Simulation summary

With HISS, we obtain for V5Ni [P2/m, no. 10] an average volume per atom of 12.5 A^3/atom.